DFT results

compound & symmetry & case & method & result \\
\hline
Rh-Co compound RhCo$_4$ & I4/mmm, No. 139 & (110)-oriented surface, 3.6 Å thin film & PBEsol+DMFT & maximum dynamically screened moment of a d shell in the paramagnetic state 1.341 Bohr magnetons; instantaneous d-shell moment (maximum over sites) 1.800 Bohr magnetons; mass enhancement factor 4.101 \\
CeSbTe & P4/nmm, No. 129 & - & SevenNet-0 (machine-learned potential) & formation energy -1.17 eV atom⁻¹ \\